DFT results

FrKAgAuTe2 [P-3m1], 2 + 2 superlattice
functional: r2SCAN meta-GGA
heat of formation: -0.8 eV atom⁻¹